Computed values

crystal & space group & method & remark & energy relative to the F-43m ordering [meV per atom] \\
\hline
NbCoNiAl & #215 & LDA & doubtful: it includes the strain energy of another functional's geometry & -5.840 \\